Computed values

Crystal; Symmetry; System; Theory; Remark; Result
SiC (silicon carbide); P63mc, no. 186; substitutional Sb on the Si site at the (4,4) quadruple Shockley stacking fault on the (0001) plane, 4H structure, stacking in Zhdanov notation toward the Si-polar face, net charge +1, ΔE = E(site) − E(bulk h site on the polar fault's lower-energy side); r2SCAN (VASP); "not checked against measurements; uncertain by about 0.01 eV from the potential step across the fault"; "site energy (0.9 Å from the fault's middle towards the anion face, in hexagonal stacking) 0.129 eV; site energy (1.6 Å from the fault's middle towards the cation face, in cubic stacking) 0.147 eV; site energy (3.5 Å from the fault's middle towards the anion face, in cubic stacking) 0.122 eV; site energy (4.1 Å from the fault's middle towards the cation face, in cubic stacking) 0.177 eV; site energy (13.5 Å from the fault's middle towards the anion face, in cubic stacking) 0.025 eV"
Si (silicon); Fd-3m, no. 227; Sc_Si at the ISF on the (111) plane, -1 charge state, referenced to the corresponding site in the bulk; r2SCAN (VASP); not checked against measurements; "site energy (0.4 Å from the fault's middle, in hexagonal stacking) -0.160 eV; site energy (2.8 Å from the fault's middle, in hexagonal stacking) -0.052 eV; site energy (3.6 Å from the fault's middle, in cubic stacking) -0.102 eV; site energy (5.9 Å from the fault's middle, in cubic stacking) 0.025 eV; site energy (9.8 Å from the fault's middle, in cubic stacking) -0.004 eV"
Ge; Fd-3m; N on Ge's site at the coherent twin boundary on (111), charge +1, relative to its site in the bulk; PBEsol on rescaled r2SCAN geometries (VASP); not checked against measurements; "site energy (1.2 Å from the fault's middle, in hexagonal stacking) -0.042 eV; site energy (2.1 Å from the fault's middle, in cubic stacking) -0.042 eV"
GaAs (gallium arsenide); F-43m, no. 216; B_Ga at the ISF on the (111) plane, 0 charge state, referenced to the corresponding site in the bulk; r2SCAN (VASP); not checked against measurements; "site energy (0.4 Å from the fault's middle towards the cation face, in hexagonal stacking) 0.041 eV; site energy (2.9 Å from the fault's middle towards the anion face, in hexagonal stacking) 0.057 eV; site energy (3.7 Å from the fault's middle towards the cation face, in cubic stacking) -0.007 eV; site energy (10.2 Å from the fault's middle towards the cation face, in cubic stacking) 0.000 eV"
Al (aluminum); Fm-3m, no. 225; S_Al at the ISF on the (111) plane, vs. its position in the bulk host; PBEsol on rescaled r2SCAN geometries (VASP); "not checked against measurements; a lower structure may be missing"; "site energy (1.2 Å from the fault's middle, in hexagonal stacking) -0.237 eV; site energy (3.5 Å from the fault's middle, in cubic stacking) -0.048 eV"
Au; Fm-3m; Cd on Au's site at the intrinsic stacking fault on (111), relative to its site in the bulk; RPBE on rescaled r2SCAN geometries (VASP); not checked against measurements; "site energy (1.2 Å from the fault's middle, in hexagonal stacking) -0.038 eV; site energy (3.6 Å from the fault's middle, in cubic stacking) -0.018 eV"
InAs; F-43m; Ca on In's site at the intrinsic stacking fault on (111), charge -1, relative to its site in the bulk on the polar fault's lower-energy side; PBEsol on rescaled r2SCAN geometries (VASP); "not checked against measurements; uncertain by about 0.005 eV from the potential step across the fault"; "site energy (0.4 Å from the fault's middle towards the cation face, in hexagonal stacking) -0.073 eV; site energy (3.1 Å from the fault's middle towards the anion face, in hexagonal stacking) -0.049 eV"
GaP (gallium phosphide); F-43m, no. 216; Zn_Ga at the (110) APB, after in-plane rigid-body translation from the ideal structure, charge state -1, relative to the same site in the bulk; HSE06 on r2SCAN geometries (VASP); "not checked against measurements; the reference site may not be converged"; "site energy (0.9 Å from the fault's middle, beside 3 P and 1 Ga) 0.273 eV; site energy (2.9 Å from the fault's middle, beside 4 P) -0.078 eV"
InP (indium phosphide); F-43m, no. 216; Al_In at the ISF on the (111) plane, 0 charge state, referenced to the corresponding site in the bulk; PBEsol on rescaled r2SCAN geometries (VASP); not checked against measurements; "site energy (0.4 Å from the fault's middle towards the cation face, in hexagonal stacking) 0.009 eV; site energy (3.0 Å from the fault's middle towards the anion face, in hexagonal stacking) 0.014 eV; site energy (3.9 Å from the fault's middle towards the cation face, in cubic stacking) -0.005 eV"
Ag; Fm-3m; Se on Ag's site at the intrinsic stacking fault on (111), relative to its site in the bulk; PBEsol on rescaled r2SCAN geometries (VASP); not checked against measurements; "site energy (1.2 Å from the fault's middle, in hexagonal stacking) -0.088 eV; site energy (3.6 Å from the fault's middle, in cubic stacking) -0.045 eV"
Ru; Fm-3m; As on Ru's site at the intrinsic stacking fault on (111), relative to its site in the bulk; PBEsol on rescaled r2SCAN geometries (VASP); "not checked against measurements; the reference site may not be converged"; "site energy (1.1 Å from the fault's middle, in hexagonal stacking) 0.499 eV; site energy (3.2 Å from the fault's middle, in cubic stacking) 0.181 eV; site energy (5.4 Å from the fault's middle, in cubic stacking) -0.033 eV"